one Si atom on free-standing monolayer 1H-MoS2 with two S vacancies, one in each face and as close as they can be (at the transition state for passing through) was studied in rev-vdW-DF2 on r2SCAN+rVV10 geometries (remark: bonds of the sheet break open), where its net spin magnetic moment μ_s equals 4 μB.
Within PBEsol on HSE06 geometries, the N–Al complex (N_{O}–Al_{La}) in A-La₂O₃ (charge +2, spin 1/2, on the O site with 4 La at a mean 2.39 Å, about C1 symmetry, nucleus: La with 7 O at 2.32 to 2.78 Å, 3.54 Å from the atom with the most spin) (remark: the isotropic part lacks core polarization) is found to have an isotropic hyperfine constant a_iso of ¹³⁹La of 11.7 MHz and an anisotropic ¹³⁹La hyperfine coupling constant b (A∥ = a + 2b) of 4.94 MHz.
An ordered monolayer of the carboxylic acid C5H10O2 (R-COOH → RCOO* + ½ H2, R = butyl) on bare CoSi2(111), ending in a Si-Co-Si trilayer (3.28 molecules per square nanometre, with 2 in the computational cell) was studied in rev-vdW-DF2 (remark: not checked against measurements), where its ΔE_rxn per molecule (vs uncoated surface + gas, negative if favourable) equals -1.34 eV, its energy change per unit area on reaction of the gas with the uncoated surface (negative if energy is released) equals -4.4 eV/nm² and its bare-substrate work function equals 5.32 eV.
Within r2SCAN, Mn incorporated on the Ti sublattice (Mn_{Ti}) in lead zirconium titanium oxide (Pb₂ZrTiO₆) (R3m, rhombohedral) (remark: a lower state may be missing) is found to have a no. of unpaired electrons for defect charge +3 of 0.0.
Within r2SCAN, an extra Sn atom in amorphous LaAlO3 (charge +2, mean over cells) (remark: a learned potential made the glass) is found to have a QTAIM charge of Sn at the transition state of migration of 1.35 e, a total spin magnetic moment at the top of the migration barrier of 0.0 μB, a distance from Sn to its nearest atom at the transition state of migration of 2.04 Å and a strain energy of the glass at the transition state of migration of 5.32 eV.
Within r2SCAN ΔSCF on r2SCAN+rVV10 geometries, an F atom (bonded to Ta, and to Hf of the surface; F-Ta 2.05 Å, F-surface Hf 2.13 Å) of intact adsorbed TaF5 on hydroxylated m-HfO₂(1̄11) with terminal and bridging OH coverages of 2.3 and 2.3 nm⁻² (at a coverage of 0.76/nm²) (remark: its lab check passed, but had no case like this; partly dissociated, with a bond stretched by over 18%; a bond of the surface opens) is found to have a F 1s core-level binding energy (CLBE, from the surface's pre-adsorption vacuum level, aligned to one measured peak) of 690.80 eV.
Within r2SCAN, Mo solute at the Rh(111)∥bcc-Ta(110) CSL interface (one solute atom per 0.75 nm², with Ta strained -0.4% and -2.4% to fit a 6:5 surface-cell match at 19.5° rotation) (remark: not checked against measurements; an idealized interface, with no sites tried inside the Ta) is found to have an impurity segregation energy from substitutional solution in bulk rhodium, energetically most favourable site (negative if bound) of 0.11 eV.
the reaction SnF₄(AsH₃)(g) + e⁻ → SnF₄⁻(g) + AsH₃(g) was studied in CCSD(T)//ωB97X-D3(BJ) (remark: not checked against measurements), where its thermochemical threshold at 0 K equals -1.95 eV.